Simulation summary

Ca5Sb2O2 (P4/mmm, No. 123), carriers: both / a calculation of masses (PBEsol's bands fitted to HSE06's, with spin-orbit coupling only for holes) / least vertical distance from the electrons' band to the next, near its edge, in HSE06: 0.34 eV / mean hole mass in HSE06: 0.30 mₑ / hole mass in HSE06, in the lightest direction: 0.23 mₑ / hole mass in HSE06, in the heaviest direction: 0.87 mₑ / density-of-states mass of the holes in HSE06: 0.33 mₑ / assured density-of-states mass of the holes in HSE06: 0.33 mₑ
HfCa2S4 (Cmmm, No. 65), carriers: electrons / a calculation of masses (PBEsol's bands fitted to HSE06's, without spin-orbit coupling) / least vertical distance from the electrons' band to the next, near its edge, in HSE06: 0.47 eV
Au3RbSe2 (P-3m1, No. 164), carriers: electrons / a calculation of masses (PBEsol's bands fitted to HSE06's, with spin-orbit coupling) / least vertical distance from the electrons' band to the next, near its edge, in HSE06: 1.36 eV
LiSi7S (P-3m1), carriers: electrons / a calculation of masses (PBEsol's bands fitted to HSE06's, without spin-orbit coupling) / least vertical distance from the electrons' band to the next, near its edge, in HSE06: 0.14 eV